DFT results

MoRu₂Al (P4/mmm) by PET-OMAD-S (machine-learned potential) => stiffness matrix element C44 157.6 GPa, Poisson's ratio νH in the Hill approximation 0.298, aggregate compressional wave velocity VP 6.439 km s⁻¹, transverse acoustic velocity vT in polycrystalline form 3.454 km s⁻¹, Debye temperature (elastic) 479.6 K
ordered Cd₀.₄Zn₀.₆S₀.₂Te₀.₈ (R3m) by PET-OMAD-S+D3(BJ) (machine-learned potential) => stiffness matrix element C44 3.48 GPa, Poisson's ratio νH in the Hill approximation 0.408
MoIr₂Al (P4/mmm) by MACE-MPA-0 (machine-learned potential) => stiffness matrix element C44 167.6 GPa, Poisson's ratio νH in the Hill approximation 0.284, aggregate compressional wave velocity VP 5.878 km s⁻¹, transverse acoustic velocity vT in polycrystalline form 3.229 km s⁻¹, Debye temperature (elastic) 442.1 K
ordered TiPtSn₀.₂₅Si₀.₇₅ (I4̄2m) by PET-OMAD-S (machine-learned potential) => stiffness matrix element C44 81.88 GPa, Poisson's ratio νH in the Hill approximation 0.317, aggregate compressional wave velocity VP 5.176 km s⁻¹, transverse acoustic velocity vT in polycrystalline form 2.682 km s⁻¹, Debye temperature (elastic) 345.6 K
Ca₂LiO₂Br (R3̄m) by SevenNet-0 (machine-learned potential) => stiffness matrix element C44 9.15 GPa, Poisson's ratio νH in the Hill approximation 0.355, aggregate compressional wave velocity VP 5.513 km s⁻¹, transverse acoustic velocity vT in polycrystalline form 2.617 km s⁻¹, Debye temperature (elastic) 325.9 K
Ti2Pt2Ag2InAl (P-4m2) by MACE-MPA-0 (machine-learned potential) => stiffness matrix element C44 67.38 GPa, Poisson's ratio νH in the Hill approximation 0.387, aggregate compressional wave velocity VP 4.177 km s⁻¹, transverse acoustic velocity vT in polycrystalline form 1.796 km s⁻¹, Debye temperature (elastic) 236.3 K
Pt₅Al (P4/mmm) by PET-OMAD-S (machine-learned potential) => stiffness matrix element C44 64.96 GPa, Poisson's ratio νH in the Hill approximation 0.385, aggregate compressional wave velocity VP 4.115 km s⁻¹, transverse acoustic velocity vT in polycrystalline form 1.780 km s⁻¹, Debye temperature (elastic) 244.4 K
RbNaAg2Se2 (P-3m1) by PET-MAD-S 1.6 (machine-learned potential) => stiffness matrix element C44 13.65 GPa, Poisson's ratio νH in the Hill approximation 0.286, aggregate compressional wave velocity VP 3.119 km s⁻¹, transverse acoustic velocity vT in polycrystalline form 1.707 km s⁻¹, Debye temperature (elastic) 191.7 K
Al₆P₅As (P3m1) by GFN1-xTB (tight binding) => stiffness matrix element C44 31.48 GPa, Poisson's ratio νH in the Hill approximation 0.278, empirically predicted hardness HV 5.442 GPa, aggregate compressional wave velocity VP 6.812 km s⁻¹, transverse acoustic velocity vT in polycrystalline form 3.779 km s⁻¹, Debye temperature (elastic) 450.9 K
HfZrRuZn (I4/mmm) by PET-MAD-S 1.6 (machine-learned potential) => stiffness matrix element C44 47.19 GPa, Poisson's ratio νH in the Hill approximation 0.351, aggregate compressional wave velocity VP 4.210 km s⁻¹, transverse acoustic velocity vT in polycrystalline form 2.015 km s⁻¹, Debye temperature (elastic) 259.2 K
Heusler TiPd₂In by HSE06 => stiffness matrix element C44 68.77 GPa, Poisson's ratio νH in the Hill approximation 0.391
ordered Ba₀.₂₅Sr₀.₇₅GaSi (P6̄m2) by PET-OMAD-S (machine-learned potential) => stiffness matrix element C44 38.33 GPa, Γ-point frequency of the computational cell's topmost phonon branch 360.4 cm-1, SrGaSi–BaGaSi mixing energy (P6̄m2 endmembers as reference) 4.932 meV atom⁻¹, Poisson's ratio νH in the Hill approximation 0.187, aggregate compressional wave velocity VP 4.728 km s⁻¹, transverse acoustic velocity vT in polycrystalline form 2.935 km s⁻¹